Calculated properties

r2SCAN+rVV10 on rescaled rev-vdW-DF2 geometries predicts that outward diffusion of H at the Rh(111) surface (the most weakly bound atom of an adsorbed layer of 14.2 H atoms/nm² (8 per cell), with the others left on the surface, from its most stable site 2.15 to 4.3 Å deep to that up to 2.15 Å deep) (remark: not checked against measurements; the slab may have a lower magnetic state) has an overall activation energy (no ZPE) of 0.41 eV.